Q: What does r2SCAN+rVV10 give for monoclinic P21/c Hf₀.₅Zr₀.₅O₂ co-doped with Al (6.25%) and Ta (6.25%) on the cation sublattice (Hf₁₄Zr₁₄Al₂Ta₂O₆₄ SQS supercell, one configuration, matched to the polar phase's (001) plane at -2% biaxial strain, own lowest-energy orientation)?
A: The effective coordination number of Ta is 6.6, the mean bond length of Ta is 2.028 Å, the effective coordination number of O is 3.3 and the mean bond length of O is 2.095 Å.

Q: What does r2SCAN+rVV10 give for polar orthorhombic (Pca21) ZrO2 with Mg on 3.12% of the cation sites and Ta on 6.25% of the cation sites (stress-free, one quasi-random Zr29Ta2MgO64 cell)?
A: The effective coordination number of Ta is 6.6, the mean bond length of Ta is 2.045 Å, the effective coordination number of Zr is 6.7, the mean bond length of Zr is 2.143 Å, the effective coordination number of Mg is 6.3 and the mean bond length of Mg is 2.165 Å.

Task: estimate the r2SCAN+rVV10 result for rutile TiO2 with 1 B for Ti and 1 Ta for Ti in 8 formula units (lowest arrangement found, stress-free, space group P1) (remark: not checked against measurements).
Answer: effective coordination number of Ta 5.9, largest displacement of Ta from its ideal site 0.06 Å, mean bond length of B 1.391 Å, shortest bond of B 1.375 Å, effective coordination number of B 3 and largest displacement of B from its ideal site 1.15 Å

Task: estimate the r2SCAN+rVV10 result for antipolar orthorhombic (Pbca) HfO2 with Ta on 12.5% of the cation sites and N on 6.25% of the anion sites (stress-free, one quasi-random Hf28Ta4O60N4 cell).
Answer: effective coordination number of Ta 6.8, mean bond length of Ta 2.075 Å, effective coordination number of Hf 6.8, mean bond length of Hf 2.135 Å, effective coordination number of N 3.8 and mean bond length of N 2.100 Å

Q: What does r2SCAN+rVV10 give for monoclinic P21/c Hf₀.₅Zr₀.₅O₂ co-doped with Y (6.25%) and Ta (6.25%) on the cation sublattice (Hf₁₄Zr₁₄Y₂Ta₂O₆₄ SQS supercell, one configuration, matched to the polar phase's (001) plane at 0% biaxial strain, own lowest-energy orientation)?
A: The effective coordination number of Ta is 6.6, the mean bond length of Ta is 2.045 Å, the effective coordination number of O is 3.4 and the mean bond length of O is 2.131 Å.

Q: What does r2SCAN+rVV10 give for tetragonal (P42/nmc) HfO2 with Mg on 6.25% of the cation sites and Ta on 12.5% of the cation sites (stress-free, one quasi-random Hf26Ta4Mg2O64 cell) (remark: the tetragonal cell is distorted, and is tetragonal only on average)?
A: The effective coordination number of Ta is 6.1, the mean bond length of Ta is 2.016 Å, the effective coordination number of Hf is 6.5, the mean bond length of Hf is 2.127 Å, the effective coordination number of Mg is 5.0 and the mean bond length of Mg is 2.065 Å.

Q: What does r2SCAN+rVV10 give for Sc/Ta co-substituted Pca2₁ Hf₀.₅Zr₀.₅O₂ (Sc on 6.25% of cation sites, Ta on 6.25% of cation sites) (relaxed lattice parameters and positions (zero stress), one Hf₁₄Zr₁₄Sc₂Ta₂O₆₄ SQS, no configurational averaging)?
A: The effective coordination number of Ta is 6.6, the mean bond length of Ta is 2.045 Å, the effective coordination number of O is 3.4 and the mean bond length of O is 2.129 Å.

Q: What does r2SCAN+rVV10 give for monoclinic P21/c Hf₀.₅Zr₀.₅O₂ co-doped with Ga (3.12%) and Ta (3.12%) on the cation sublattice (relaxed lattice parameters and positions (zero stress), one Hf₁₅Zr₁₅GaTaO₆₄ SQS, no configurational averaging)?
A: The effective coordination number of Ta is 6.5, the mean bond length of Ta is 2.041 Å, the effective coordination number of O is 3.4 and the mean bond length of O is 2.126 Å.

Task: estimate the r2SCAN+rVV10 result for Ta,N-codoped monoclinic HfO₂ (P21/c) with Ta on 6.25% of cation sites and N on 3.12% of anion sites (relaxed lattice parameters and positions (zero stress), one Hf₃₀Ta₂O₆₂N₂ SQS, no configurational averaging).
Answer: effective coordination number of Ta 6.4, mean bond length of Ta 2.056 Å, effective coordination number of Hf 6.7, mean bond length of Hf 2.127 Å, effective coordination number of O 3.4 and mean bond length of O 2.123 Å

Task: estimate the r2SCAN+rVV10 result for non-polar orthorhombic (Pbcn) Hf0.5Zr0.5O2 with Al on 3.12% of the cation sites and Ta on 3.12% of the cation sites (stress-free, one quasi-random Hf15Zr15AlTaO64 cell).
Answer: effective coordination number of Ta 5.8, mean bond length of Ta 1.983 Å, effective coordination number of O 2.9 and mean bond length of O 2.077 Å

Task: estimate the r2SCAN+rVV10 result for Y/Ta co-substituted Pca2₁ Hf₀.₅Zr₀.₅O₂ (Y on 6.25% of cation sites, Ta on 6.25% of cation sites) (relaxed lattice parameters and positions (zero stress), one Hf₁₄Zr₁₄Y₂Ta₂O₆₄ SQS, no configurational averaging).
Answer: effective coordination number of Ta 6.6, mean bond length of Ta 2.046 Å, effective coordination number of O 3.4 and mean bond length of O 2.135 Å

Task: estimate the r2SCAN+rVV10 result for the antipolar Pbca phase of ZrO₂ with Ca and Ta substituted on 3.12% and 6.25% of the cation sites, respectively (relaxed lattice parameters and positions (zero stress), one Zr₂₉Ta₂CaO₆₄ SQS, no configurational averaging).
Answer: effective coordination number of Ta 6.7, mean bond length of Ta 2.050 Å, effective coordination number of Zr 6.8, mean bond length of Zr 2.148 Å, effective coordination number of Ca 6.9 and mean bond length of Ca 2.305 Å

Q: What does r2SCAN+rVV10 give for monoclinic P21/c Hf₀.₅Zr₀.₅O₂ co-doped with La (12.5%) and Ta (12.5%) on the cation sublattice (relaxed lattice parameters and positions (zero stress), one Hf₁₂Zr₁₂La₄Ta₄O₆₄ SQS, no configurational averaging)?
A: The effective coordination number of Ta is 6.4, the mean bond length of Ta is 2.044 Å, the effective coordination number of O is 3.2 and the mean bond length of O is 2.137 Å.

Q: What does r2SCAN+rVV10 give for Ta-substituted BaTiO₃ perovskite (2 Ta replacing Ti, 1 Ba vacancy, 8-f.u. cell) (most stable configuration found, cell and ions fully relaxed, Cm symmetry) (remark: not checked against measurements)?
A: The effective coordination number of Ta is 5.9, the largest displacement of Ta from its ideal site is 0.08 Å, the mean bond length of Ti is 1.947 Å, the shortest bond of Ti is 1.817 Å, the effective coordination number of Ti is 5.1 and the largest displacement of Ti from its ideal site is 0.27 Å.